formula & symmetry & theory & ω$_{max}$(Γ) of the simulation cell [cm⁻¹] \\
\hline
Ca2Mg2Se3S & Amm2 & SevenNet-0+D3(BJ) (machine-learned potential) & 343.5 \\